Simulation summary

formula; symmetry; case; method; time of the highest potential energy [fs]; distance of the struck atom from its site (at the highest potential energy) [Å]; closest Ge-Ge approach in the cell [Å]
Ge; Fd-3m, No. 227; germanium recoil atom, bonded to 4 Ge, 144-atom cell at 0 K, kicked along [-1 -0.52 -0.09], 43° from pointing at a bonded neighbour, on a line that passes 1.2 Å from the Ge atom 3.8 Å ahead, one trajectory after a recoil of 17.2 eV; r²SCAN molecular dynamics; 161.1; 3.40; 1.93